Crystal & Symmetry & Case & Functional & Result \\
\hline
MoSTe & Cm & ultrathin sheet, 1 layer & HSE06@PBE & CBM depth below vacuum 3.56 eV \\
YTi₂Ga₄ & I4/mmm & Al on the Ga site (Al_Ga), 1 in 16 & r2SCAN meta-GGA & lattice parameter a 6.722 Å; cell length c 5.451 Å; mean dopant-site bond length (CN = 9) 2.789 Å; volume change per atom 0.172 % \\